DFT results

crystal  space group  system  lab value  method  remark  result
Al2PSb  Pmc21  (110) surface, 10.6 Å film  -  HSE06  -  calculated lowest direct band-gap energy E_dir 2.033 eV
Hf2 O1 Zr1  Pnna, #52  -  -  PBEsol  -  B0 154 GPa
Ca2 Hf3 Ir4 Zr1  C222, #21  -  -  r2SCAN  -  formation energy per atom -0.85 eV per atom
Mo1 Ta6 W5  Immm, #71  (010) slab, 13.6 Å film  -  PBEsol  -  average nearest-neighbor distance 2.742 Å; height difference between the highest and lowest nuclei in the film 11.25 Å; shortest interatomic distance 2.721 Å
dialuminium titanium pentaoxide (Al2TiO5)  Cmc2_1, #36  Zn atom occupying an Al lattice site (site 1 of 2), 1 in 12  -  r2SCAN  -  lattice parameter a 3.631 Å; unit-cell parameter b 9.517 Å; c lattice constant 9.529 Å; mean distance between the dopant and its 6 nearest neighbours 2.047 Å; atomic volume change ΔΩ/Ω0 0.976 %
P1 Ru1 Ti1  P-62m, #189  -  -  HSE06  -  electronic DOS in a window of about ±0.2 eV centered on the Fermi energy 0.466 states/eV per atom
scandium monosulphide (ScS)  P6_3/mmc, #194  (11-20) slab, 7.2 Å film  -  LDA  doubtful: it includes the strain energy of another functional's geometry  surface energy 1.40 J/m^2
thortveitite-type indium digermanate  -  Ni atom occupying an In lattice site, 1 in 6  undoped In2Ge2O7 (C2/m): band gap = 4.43 eV  HSE06  -  calculated largest gap near EF 1.726 eV; calculated electronic gap between occupied and empty levels 1.478 eV; net μ_spin per cell 1 μ_B; largest on-site spin moment 1.075 μ_B
C1 Hf1 N1 Zr1  I-4m2, #119  neutral Hf vacancy (next to 4 C and 2 N), 32-atom cell  -  HSE06  -  electronic DOS in a window of about ±0.4 eV centered on the Fermi energy 0.179 states/eV per atom
Ga3 Hf1 Zn3  R-3m, #166  -  -  HSE06  -  formation energy per atom -0.21 eV per atom
Al3 La3 Si2 Zn1  P-62m, #189  (10-10) slab, 18.7 Å film  -  r2SCAN  -  average nearest-neighbor distance 2.808 Å; height difference between the highest and lowest nuclei in the film 17.77 Å; shortest interatomic distance 2.564 Å
N3 Ti4 Zn1  P6_3/mmc, #194  Al atom occupying a Zn lattice site, 12.5% Al  -  HSE06  -  electronic DOS in a window of about ±0.4 eV centered on the Fermi energy 0.331 states/eV per atom
KMnCl3  P4/mbm  (100) surface, 10.3 Å film  -  r2SCAN  not the ground state  conduction band minimum below the vacuum level 3.56 eV
Ag2 S5 Sr2 Zr1  C2/m, #12  (010) slab, 7.7 Å film  -  LDA  doubtful: it includes the strain energy of another functional's geometry  surface energy 0.69 J/m^2
As2 Ba2 Zn1  C2/c, #15  Au atom occupying a Zn lattice site, 1 in 6  -  r2SCAN  doubtful: it includes the strain energy of another functional's geometry  substitution energy 1.07 eV
As1 Cd1 P1 Sr2  Cmc2_1, #36  (100) slab, 8.7 Å film  -  HISS+SOC  doubtful: it includes the strain energy of another functional's geometry  surface energy 0.94 J/m^2
La4 Pd1 Rh1  P4/mcc, #124  -  -  PBEsol  without LO-TO splitting  highest Γ-point phonon frequency 141 cm-1
VNi  P4/nmm  (001) surface, 10.8 Å film  -  PBEsol+SOC  doubtful: it includes the strain energy of another functional's geometry  surface energy 3.46 J/m^2
Ge1 Se4 Sn3  P4/mmm, #123  -  -  r2SCAN  -  V/N 26.0 Å3/atom
Sc2Pd2Ag  P4/mbm  (100) surface, 11.0 Å film  -  PET-OMAD-S (machine-learned potential)  -  surface energy 1.49 J/m^2
C1 Ge3  Imm2, #44  (100) slab, 9.3 Å film  -  BEEF-vdW  doubtful: it includes the strain energy of another functional's geometry  surface energy -0.23 J/m^2
kesterite CZGeS  -  Mn atom occupying a Cu lattice site (site 1 of 2), 1 in 8  -  PBEsol  -  substitution energy 0.74 eV
Co2 Ge1 Mn1  Fm-3m, #225  Be atom occupying a Mn lattice site, 1 in 8  -  r2SCAN+rVV10  -  substitution energy 0.99 eV
Ge2 Mg2 S1 Se2 Te1  Cm, #8  -  -  PBEsol  doubtful  average electron effective mass 0.22 m_0
MoPt3  P63/mmc  -  -  LDA (VWN)  -  electronic DOS in a window of about ±0.4 eV centered on the Fermi energy 0.827 states/eV per atom
Al4 La1 Pd2 Ru1  R-3m, #166  neutral Al-on-Ru antisite, 32-atom cell  -  MS0  -  electronic DOS in a window of about ±0.4 eV centered on the Fermi energy 0.417 states/eV per atom
RuRh2Pt6  C2/m  (001) surface, 7.8 Å film  -  r2SCAN-L  -  surface energy 2.26 J/m^2
Pd3In2As  Cmc21  (100) surface, 17.4 Å film  -  PET-OMat-S (machine-learned potential)  doubtful: the cells may differ in a second way, such as a distortion that only some of them made, so their differences needn't come from the stated change  surface energy 0.73 J/m^2
NaMg2AlS4  I-42m  (100) surface, 15.0 Å film  -  HISS  doubtful: it includes the strain energy of another functional's geometry  surface energy 0.81 J/m^2
Ag1 Co1 Cs2 I6  P-3m1, #164  -  -  PBEsol  -  hole effective mass (harmonic mean over directions) 1.872 m_0
Rb4KI5  I4/mmm  (001) surface, 18.1 Å film  -  HSE06  -  average nearest-neighbor distance 3.659 Å; height difference between the highest and lowest nuclei in the film 14.78 Å; shortest interatomic distance 3.600 Å
zinc diarsenide (ZnAs2)  P4_32_12, #96  (100) slab, 8.0 Å film  -  HISS  -  conduction band minimum below the vacuum level 4.10 eV